First-principles data

- zinc-blende InP (F-43m), interstitial Mg, in the lowest form on its migration path: HSE06 (remark: the same calculation in r2SCAN missed its lab check) isotropic elastic dipole in charge state +2 with the Fermi level at the VBM (positive for lattice expansion) 8.2 eV
- reaction HiPr-amd* → iPr-amd* + H* on Cu(111), HiPr-amd: N,N'-diisopropylacetamidine, iPr-amd: N,N'-diisopropylacetamidinate: optB88-vdW//rev-vdW-DF2 (remark: the same calculation in rev-vdW-DF2 missed its lab check) transition-state energy relative to the adsorbed reactant 1.03 eV, Ea,app (from the gas-phase reactant) -0.22 eV
- Al(CH2CHCH2)I2 adsorbed on Al/Ir-terminated IrAl(110): rev-vdW-DF2 (remark: this method missed its lab check) adsorption energy, with more negative values meaning stronger binding -3.72 eV, formation energy relative to Al(s), CH₄(g), HI(g) and H₂(g) -2.26 eV
- K adatom on free-standing single-layer 1H-MoS₂ with a 21.8° tilt boundary of 5- and 7-fold rings containing S-S bonds: HSE06+rVV10 on r²SCAN+rVV10 geometries (remark: the same calculation in r2SCAN+rVV10 missed its lab check) E_ads at the most favorable site, referenced to the isolated atom, positive for binding 3.22 eV, transition-state energy for penetration relative to the free atom 3.61 eV, relative energy of the deepest site (zero: adatom on pristine sheet) -1.30 eV, energy of the penetration transition state referenced to the adatom on the pristine sheet 5.53 eV
- (111) surface of silicon with one H atop every top-layer Si atom, etch step (*Si)SiH2(OH) → *Si(OH) + SiH2(g) (SiH2 leaving), 1.15 nm² cell: rev-vdW-DF2//r²SCAN+rVV10 (remark: r2SCAN+rVV10 missed its lab check on barriers; the products lie above the transition state; the saddle covers only part of the step) activation energy 1.80 eV
- HCl attack on an In(OH)₂(H₂O)-OIn(OH)₂(H₂O) cluster representing In₂O₃ with In–O bond rupture in aqueous medium, 3 further explicit waters, etchant at 1 mol/L, its parts already together, an alternative to the lowest path found, a path on which the metal first binds the new group: PBE0-D3(BJ)/SMD//B3LYP-D4 (remark: this method missed its lab check; the metal has fewer neighbors than in many solids, so may react far more easily than its film; the metal may hold too few waters; ωB97M-V's barriers on metals are below measured ones; forms with a further bridge, which can be much lower, were left out) Gibbs energy of activation at 25 °C taken as the largest increase from the reactants or any preceding minimum 35.1 kJ mol⁻¹
- Ir (Fm3̄m), Te substituting for Ir at the (111) coherent twin boundary: RPBE on r²SCAN geometries (remark: not checked against measurements) segregation energy at the site closest to the fault plane (negative = bound) -0.122 eV, segregation energy at the lowest-energy site near the fault (negative = bound) -0.112 eV
- amorphous Si3N4 with 4.3 NH2 and 4.3 NH per nm², reaction [CHO2]* + MoCl5 → Cl* + [CHO2]MoCl4 at a full inhibitor layer of HCOOH (bound by HCOOH + NH2* → CHO2* + NH3; 4.3 per nm²), 1.16 nm² cell, gas at 10 Pa: transition-state theory on r²SCAN+rVV10 (remark: not checked against measurements; its edge-sharing tetrahedra may be unusually reactive; one patch of a glass that a learned potential made; the slab has a lower form; with estimated vibrations) log10 of the first-order pre-exponential factor for reaction of the adsorbed species in s⁻¹ at 400 °C 13.2, log10(k/s⁻¹) from the adsorbed state at 400 °C -4.0
- bulk LaF3 (P-3c1), etch reaction LaF3(s) + HI(g) → LaF2I(g) + HF(g): ωB97M-V//r²SCAN+rVV10 (remark: only r2SCAN+rVV10 has a lab check's verdict) overall reaction energy per removed atom 4.70 eV
- fluorine-covered α-cristobalite SiO₂(101) at 4.9 F atoms/nm², etch step (*O)SiF3 + HF(g) + H2O(g) → *OH + H2O(g) + SiF4(g) (HF breaking the last Si-O back bond, with H2O as the proton's relay; once the site has reacted with 2 HF), 1.63 nm² cell: HSE06-D3(BJ)//r²SCAN+rVV10 with a CCSD(T) cluster correction (remark: r2SCAN+rVV10 missed its lab check on barriers; a higher saddle may lie on the way; the saddle covers only a later part of the step) activation barrier relative to the adsorbed reactants 0.86 eV, E(TS) − E(separated reactants) -0.07 eV, overall activation energy (maximum energy rise from any state to any later state, desorption included) 0.86 eV
- water attack facilitated by H₂SO₄(aq) on the SiN_x model cluster Si(OH)₃-NHSiH₃ with rupture of the Si–N bond, 3 further explicit waters, etchant at 1 mol/L, its parts already together, associative path: ωB97M-V/SMD//B3LYP-D4 (remark: this method missed its lab check) electronic energy of the pre-reaction complex with respect to the separated reactants -47.4 kJ mol⁻¹, electronic energy of the first saddle point (Si–O bond formation) measured from the separated reactants -48.8 kJ mol⁻¹, ΔEel(separated reactants → intermediate adduct) -65.1 kJ mol⁻¹, relative electronic energy of transition state 2 (Si-N scission and H transfer, separated reactants as zero) -38.4 kJ mol⁻¹, electronic energy of the post-reaction complex with respect to the separated reactants -107.2 kJ mol⁻¹
- Pt_5 cluster adsorbed on W(110), unreacted with the surface: r²SCAN+rVV10 (remark: this method missed its lab check) energy of the heaped or upright form less the flat-lying form 2.43 eV
- Sc-doped wurtzite GaN with Sc on 33.3% of cation sites, (0001) film at 0% biaxial strain, one quasi-random Ga32Sc16N48 cell: r²SCAN+rVV10 (remark: this method missed its lab check) high-frequency dielectric constant perpendicular to the c axis 5.75, high-frequency relative permittivity ε∞ along c 5.92
- adsorbate-free Cu(111) against model SiOCH (methylated a-SiO₂, 2.8 Si-bound CH₃ and 1.4 OH per square nanometre), initial uptake of bis(diethylamino)silane with no inhibitor, precursor at 10 Pa: transition-state theory on optB88-vdW//r²SCAN+rVV10 (no better than guessing on published processes) (remark: r2SCAN+rVV10 missed its lab check on sticking probabilities; first steps on ideal surfaces, not a film's selectivity; one patch of a glass that a learned potential made; the slab may have a lower form; this approach missed its lab check on selectivity; uptake on Cu(111) may be too high; uptake on SiOCH may be too high) orders of magnitude by which uptake on Cu(111) is faster than on SiOCH at 150 °C 0.0, orders of magnitude by which uptake on Cu(111) is faster than on SiOCH at 250 °C 0.5, orders of magnitude by which uptake on Cu(111) is faster than on SiOCH at 350 °C 1.5
- hydrogenated amorphous SiC with 42 atomic percent hydrogen (simulated as Si₄₀C₄₄H₆₀), reaction Si-CH3 + HCl → Si-Cl + CH4 of one molecule with one Si-CH3 bond, at one 1.89 Å bond picked as typical, with the attacked Si bonded to 4 C, and the leaving C to 3 H and 1 Si at angles of 111°, 111° and 112° to the bond: r²SCAN+rVV10 (remark: this method missed its lab check on reaction energies; the glass is a bond-switching model) energy change on reaction (starting from the free gas and the empty glass, by-product lost to the gas phase, negative if energetically favoured) -1.28 eV
- the reaction Ta(N(CH3)2)5(g) + 4 SiH2I2(g) → TaSi2(s) + 2 SiI4(g) + 5 HCN(g) + 13/2 H2(g) + 5 CH4(g): ωB97M-V with measured sublimation enthalpies and rev-vdW-DF2's formation energy of the solid (remark: this method missed its lab check) reaction enthalpy at 298 K 3.72 eV